Ga3Al3Sb3BiAs2 in Cm was studied in PBE, where its energy of mixing from GaAlSbBi and GaAlSbAs in the R3m structure equals -0.639 meV/atom.